Simulation summary

Formula & Case & Method & Remark & Gibbs energy of the fourth transition state relative to the separated reactants (2 Si-O bonds form, Si-Si breaks, O-O breaks and H transfer, 25 °C) [kJ/mol] & Gibbs energy of the product complex relative to the separated reactants (25 °C) [kJ/mol] \\
\hline
SiF₃-SiH₂SiH₃ + HO₂⁻ reaction in water (Si–Si bond oxidation, silicon cluster model) & with 3 extra water molecules treated explicitly, 1 mol L⁻¹ etchant, oxidation via a multistep mechanism & r2SCAN-D4/SMD//B3LYP-D4 & this method missed its lab check & -61.0 & -584.3 \\